First-principles data

Task: estimate the r2SCAN+rVV10 result for one H2O molecule in TiO2 (amorphous) (at one cell's bottleneck, in a ring of 7 Ti and 7 O atoms, centred 1.6 Å from the nearest atom of the undisturbed glass, closest contact H to O 1.48 Å) (remark: a learned potential made the glass; bonds of the glass change; for the intact gas, which may also react with the glass; a lower path may be missing).
Answer: hopping distance for the barrier crossing 1.3 Å, maximum net displacement of a glass atom in the jump over the barrier 1.7 Å, migration energy Em for that individual jump from its shallower side, computed with coarser settings 0.58 eV and activation energy for that single hop out of the deeper well (coarser computational settings) 0.80 eV

Task: estimate the r²SCAN result for a Ga atom (bonded to 4 O at 1.82 to 1.88 Å) (the lower in coupling of 2 such) in amorphous mixed oxide of indium, gallium and zinc in the atomic proportions 2:1:2 (quenched, defect-free, sample ID 5) (remark: such values missed their lab check; a learned potential made the glass).
Answer: ⁷¹Ga NMR quadrupolar coupling parameter C_Q 15.8 MHz and quadrupole asymmetry parameter η 0.60

Q: What does r2SCAN+rVV10 give for a single Pd atom adsorbed on monolayer 1T-HfS2 (remark: this method missed its lab check on barriers)?
A: The surface migration energy by the hopping mechanism, easiest direction is 0.660 eV.

Task: estimate the B3LYP-D4/C-PCM result for the second transition state of Ga-N bond breaking during aqueous etching of GaN with HCl (modeled by the Ga(OH)F(H2O)-NHGa(OH)2(H2O) cluster) (3 further explicit waters, etchant at 1 mol/L, its parts already together, a path on which the metal first binds the new group; at this point: Ga-N breaks).
Answer: Ga(central)–N(leaving) bond length 3.198 Å and imaginary frequency magnitude 63 cm^-1

Task: estimate the HSE06 on r2SCAN+rVV10 geometries result for polar orthorhombic (Pca21) HfO2 with La on 9.38% of the cation sites and V on 9.38% of the cation sites (cell relaxed to zero stress, single Hf26La3V3O64 SQS, all units switched together through Pbcm, oxygen penetrating the cation planes) (remark: the polar phase is strongly distorted).
Answer: calculated band gap (at the transition state) 3.13 eV

Q: What does r2SCAN+rVV10 on rescaled rev-vdW-DF2 geometries give for Sc_Zr in ZrSi2(021) (Si-terminated, site depth 4.3 Å) (lattice parameters c < a < b) (remark: the same calculation in rev-vdW-DF2 missed its lab check on pure metals)?
A: The substitution energy of Sc for Zr relative to bulk Sc and bulk Zr is 0.46 eV and the energy change on moving the impurity to this site from an equivalent site 4.6 Å below the surface is 0.05 eV.

Task: estimate the DD-PBE0 on HSE06 geometries result for the Sc-Y pair (ScHf–YHf) in m-HfO2 (charge -1, spin 1/2, about C1 symmetry, nucleus: Sc with 7 O at 2.06 to 2.26 Å, part of the defect, 2.15 Å from the atom with the most spin) (remark: transition-metal guests' couplings missed their lab check; this charge is never the stable one).
Answer: Fermi contact hyperfine coupling of ⁴⁵Sc -12.5 MHz and (A∥ − a_iso)/2 for the ⁴⁵Sc nucleus 0.42 MHz

Task: estimate the rev-vdW-DF2 result for an ordered monolayer of the phosphonic acid C2H7O3P (R-PO(OH)2 → RPO3H* + ½ H2, R = ethyl) on unmodified RuAl (110) surface (molecular coverage 3.19 nm⁻², 2 per periodic cell) (remark: r2SCAN+rVV10's magnetism here may be an artefact).
Answer: average number of bonds to the surface 2 per molecule, bond length ⟨r(O_mol–Al_surf)⟩ 1.90 Å and bond length ⟨r(O_mol–Ru_surf)⟩ 2.22 Å